Simulation summary

With PBEsol, we obtain for tetragonal Pd7AgSe2 (I4/mmm, no. 139) a DOS near EF (about ±0.4 eV) of 0.625 states/eV per atom.